First-principles data

Calculations on the etch step (*O)SiF3 + COF2(g) → *OCOF + SiF4(g) (COF2 breaking the last Si-O back bond; once the site has reacted with 1 HF) on α-quartz SiO$_{2}$(0001) with a surface F density of 9.7 nm⁻² (1.44 nm² surface cell) with HSE06-D3(BJ)//r2SCAN+rVV10 (remark: r2SCAN+rVV10 missed its lab check on barriers) yield a barrier height ΔE‡ above the adsorbed pre-reaction complex of 2.78 eV, a relative TS energy (separated reactants = 0) of 2.56 eV, an E(TS) − E(adsorbed products) of 2.98 eV and an effective barrier (largest energy rise from an earlier to a later state along the pathway, including desorption) of 2.78 eV.